DFT results

Crystal & Symmetry & Case & Method & Au Mössbauer ΔE$_{Q}$ [mm/s] & V$_{zz}$ at the Au nucleus [×10²¹ V/m²] & Asymmetry parameter of the electric field gradient at Au \\
\hline
Al$_{6}$AuRu$_{5}$ & Immm, no. 71 & Au-197 Moessbauer spectrometry & DFT-r2SCAN & -1.09 & -9.25 & 0.84 \\